{"formula": "MnNiY", "sg": "Pnma", "xc": "DFT-r2SCAN", "E_form [eV/atom]": -0.27}